DFT results

trigonal HfPtSe2Te2 [No. 156], neutral Pt-site vacancy, 24-atom cell, from the pure elements | r2SCAN+D3(BJ) | formation enthalpy 3.49 eV
beta-ZrSi | DFT (PBEsol) (remark: doubtful) | mean Fermi velocity ⟨vF⟩ 4.874 10⁵ m/s
orthorhombic PtNiGeSi [No. 26] | MACE-MPA-0 (machine-learned potential) (remark: without LO-TO splitting) | maximum zone-center phonon frequency (no LO-TO splitting) 357 cm-1
hexagonal NaBaP [No. 189] | DFT (r2SCAN) | calculated VBM–CBM gap 1.26 eV